Computed values

Calculations on an In atom (neighbours O at 1.98, 2.06, 2.10 and 2.12 Å; nearest metal Ga at 2.95 Å; 2.35 Å from the defect) at an O vacancy (charge +2; the missing O was bonded to 1 In, 1 Ga and 1 Zn; nearest metals Zn at 2.0 Å, In at 2.3 Å, Ga at 2.5 Å, Zn at 3.1 Å and In at 3.3 Å) in a-InGaZnO₄ cooled at a rate of 270 × 10¹² K/s with r2SCAN meta-GGA (remark: such values missed their lab check, which had only other elements; a learned potential made the glass) yield a ¹¹⁵In quadrupole coupling C_Q (eQV_zz/h) of -405 MHz and a ηQ of 0.48.
Calculations on an In atom (bonded to 6 O; 2.56 Å from the defect) at interstitial H (charge +1; as a hydroxyl; nearest metals Ga at 2.3 Å, In at 2.6 Å, In at 2.8 Å, In at 3.0 Å and In at 3.0 Å) in non-crystalline In-Ga oxide of metal composition In:Ga = 3:1 with r2SCAN meta-GGA (remark: such values missed their lab check, which had only other elements; a learned potential made the glass) yield a ¹¹⁵In quadrupole coupling C_Q (eQV_zz/h) of -188 MHz and a ηQ of 0.59.
Calculations on an In atom (bonded to 4 O and 1 H; to 5 O without the defect; 1.84 Å from the defect) at interstitial H (charge -1; as H on metal; nearest metals Ga at 1.8 Å, In at 1.8 Å, Zn at 2.5 Å, In at 2.8 Å and Ga at 2.8 Å) in amorphous phase of In-Ga-Zn-O with 4:2:3 cation stoichiometry with r2SCAN meta-GGA (remark: such values missed their lab check, which had only other elements; a learned potential made the glass; usually not the lowest form at this charge) yield a ¹¹⁵In quadrupole coupling C_Q (eQV_zz/h) of 269 MHz and a ηQ of 0.59.
Calculations on an In atom (bonded to 5 O; to 6 O without the defect; 3.68 Å from the defect) at interstitial H (charge -1; as a hydroxyl; nearest metals Zn at 2.3 Å, Zn at 2.5 Å, In at 2.6 Å, In at 2.6 Å and In at 2.9 Å) in amorphous phase of In-Ga-Zn-O with 3:1:2 cation stoichiometry with r2SCAN meta-GGA (remark: such values missed their lab check, which had only other elements; a learned potential made the glass; it may ionize in a larger cell; metals trap two of the electrons, and in HSE06 such forms are almost never as stable as charge +1) yield a ¹¹⁵In quadrupole coupling C_Q (eQV_zz/h) of 193 MHz and a ηQ of 0.26.
With r2SCAN meta-GGA, we obtain for an In atom (bonded to 6 O at 2.10 to 2.27 Å) in amorphous phase of In-Ga-Zn-O with 10:1:1 cation stoichiometry (quenched sample no. 4, free of defects) (remark: such values missed their lab check, which had only other elements; a learned potential made the glass) a ¹¹⁵In quadrupole coupling C_Q (eQV_zz/h) of 140 MHz and a ηQ of 0.68.
With LAK on r2SCAN geometries, we obtain for an In atom (bonded to 6 O; 3.26 Å from the defect) at an O vacancy (charge +2; the missing O was bonded to 2 In and 1 Ga; nearest metals In at 2.1 Å, Ga at 2.5 Å, In at 2.6 Å, In at 3.2 Å and In at 3.3 Å) in amorphous In-Ga oxide (In:Ga = 1:1) (remark: such values missed their lab check, which had only other elements; a learned potential made the glass; includes a lasting rearrangement of the glass) a ¹¹⁵In quadrupole coupling C_Q (eQV_zz/h) of 203 MHz.
With r2SCAN meta-GGA, we obtain for an In atom (bonded to 6 O at 2.11 to 2.18 Å) in non-crystalline In-Ga oxide of metal composition In:Ga = 2:1 (quenched sample no. 2, free of defects) (remark: such values missed their lab check, which had only other elements; a learned potential made the glass) a ¹¹⁵In quadrupole coupling C_Q (eQV_zz/h) of 116 MHz and a ηQ of 0.69.
With r2SCAN meta-GGA, we obtain for an In atom (bonded to 5 O; to 6 O without the defect; 2.42 Å from the defect) at an O vacancy (charge 0; the missing O was bonded to 3 In and 1 Zn; nearest metals In at 1.7 Å, In at 2.1 Å, Zn at 2.3 Å, In at 2.4 Å and Zn at 3.3 Å) in amorphous In-Ga-Zn oxide (In:Ga:Zn = 4:1:1) (remark: such values missed their lab check, which had only other elements; a learned potential made the glass; it may ionize in a larger cell) a ¹¹⁵In quadrupole coupling C_Q (eQV_zz/h) of -104 MHz and a ηQ of 0.72.
With r2SCAN meta-GGA, we obtain for an In atom (bonded to 6 O at 2.12 to 2.48 Å) in amorphous phase of In-Ga-Zn-O with 5:1:3 cation stoichiometry (quenched sample no. 2, free of defects) (remark: such values missed their lab check, which had only other elements; a learned potential made the glass) a ¹¹⁵In quadrupole coupling C_Q (eQV_zz/h) of -158 MHz and a ηQ of 0.26.
With LAK on r2SCAN geometries, we obtain for an In atom (bonded to 6 O at 2.13 to 2.40 Å) in non-crystalline In-Zn oxide of metal composition In:Zn = 1:2 (quenched sample no. 1, free of defects) (remark: such values missed their lab check, which had only other elements; a learned potential made the glass; the sign means little, as η is near 1) a ¹¹⁵In quadrupole coupling C_Q (eQV_zz/h) of -146 MHz.
Calculations on an In atom (bonded to 5 O at 2.10 to 2.18 Å) in In₂O₃ with an amorphous structure (quenched sample no. 3, free of defects) with HSE06 on r2SCAN geometries (remark: such values missed their lab check, which had only other elements; a learned potential made the glass) yield a ¹¹⁵In quadrupole coupling C_Q (eQV_zz/h) of -134 MHz.